Simulation summary

LuScInN3 in Imm2 | revTPSS (remark: doubtful: it includes the strain energy of another functional's geometry) | energy of formation: -1.2 eV per atom
Mo2SeTe3 in P-6m2, No. 187 | DFT (PBE) (remark: doubtful: it includes the strain energy of another functional's geometry) | energy of formation: -0.4 eV per atom
L10 NiFe | DFT-LDA (remark: doubtful: it includes the strain energy of another functional's geometry) | energy of formation: 0.0 eV per atom
AuLi2 in R3m, No. 160 | DFT (PBE) | energy of formation: -0.3 eV per atom
Pb3Ge5 in Pmm2 | r2SCAN meta-GGA | energy of formation: 0.2 eV per atom
CoMnB2 in Pmn21, No. 31 | DFT-LDA (remark: doubtful: it includes the strain energy of another functional's geometry) | energy of formation: -0.5 eV per atom
AlInTe2 in R-3m, No. 166 | r2SCAN meta-GGA | energy of formation: -0.4 eV per atom
Zn7S3Se2Te2 in Imm2, No. 44 | SevenNet-l3i5 (machine-learned potential) | energy of formation: -0.7 eV per atom
Mo3Hf3CN5 in P3m1, No. 156 | DFT-LDA (remark: doubtful: it includes the strain energy of another functional's geometry) | energy of formation: -1.2 eV per atom
ZrTiN2 in C2/m | revTPSS (remark: doubtful: it includes the strain energy of another functional's geometry) | energy of formation: -1.8 eV per atom
Ba2AlTaO6 in Fm-3m | DFT (PBEsol) | energy of formation: -3.1 eV per atom
InAuNCl in R3m, No. 160 | optB88-vdW | energy of formation: 0.0 eV per atom
Pb2Sn6SSe5Te2 in Pm, No. 6 | r2SCAN meta-GGA | energy of formation: -0.4 eV per atom
ScPb2NbO6 in Amm2 | vdW-DF (remark: doubtful: it includes the strain energy of another functional's geometry) | energy of formation: -2.5 eV per atom
GeGa2Te4 in R3m, No. 160 | SevenNet-0 (machine-learned potential) (remark: doubtful: it includes the strain energy of another functional's geometry) | energy of formation: -0.2 eV per atom
MnFe2Ni3 in P2/m | DFT (PBE) | energy of formation: 0.0 eV per atom